DFT results

isolated manganese adatom on the (100) surface of copper subjected to 3% tensile biaxial strain by r2SCAN+rVV10 -> energy change on exchange with a top-layer atom -0.143 eV
a single Zn adatom on Mo(211) by r2SCAN+rVV10 (remark: the slab's magnetism may be an artefact) -> energy change on exchange with a top-layer atom 0.811 eV